{"compound": "baddeleyite-type hafnium(IV) oxide", "system": "magnesium substitutional on hafnium paired with a nitrogen substitutional on oxygen, charge 0, spin 1/2, on the O site with 3 Hf at a mean 2.08 Å, about C1 symmetry, nucleus: Mg with 6 O at 2.01 to 2.29 Å and 1 N at 2.37 Å, part of the defect, 2.37 Å from the atom with the most spin", "method": "DD-PBE0 on HSE06 geometries", "quadrupole coupling eQVzz/h of ²⁵Mg [MHz]": 5.61, "net spin on the atom (in its Voronoi cell) [electrons]": 0.012}
{"compound": "Br-terminated Si(100)-(2×1) (one Br per dimer atom)", "system": "etch step (*Si)2(*SiBr)SiBr + Cl2(g) → (*Si)2SiBrCl + *SiBrCl (Cl2 breaking the Si-Si dimer bond), 1.18 nm² surface cell", "method": "RPBE//r²SCAN+rVV10", "remark": "r2SCAN+rVV10 missed its lab check on barriers; a lower path may exist", "activation barrier (from the adsorbed state) [eV]": 1.53, "transition-state energy (relative to the separated reactants) [eV]": 1.64, "reverse barrier [eV]": 0.98, "overall barrier (largest rise from any state to a later one) [eV]": 1.64}